r2SCAN with HSE06 band edges run on Bi2BrNdO4 (space group P4/mmm), Pb incorporated on the Bi sublattice, in the growth that favours it most finished: defect formation enthalpy with the Fermi energy at midgap = 0.36 eV
hybrid DFT (HSE06) run on ordered GaAs0.25P0.75 (space group P-43m), native P interstitial finished: trap level E_t − E_v (+1/0) = 0.82 eV, donor ionization energy (+1/0) = 1.12 eV, acceptor ionization energy (0/-1) = 1.06 eV, trap depth E_c − E_t (0/-1) = 0.89 eV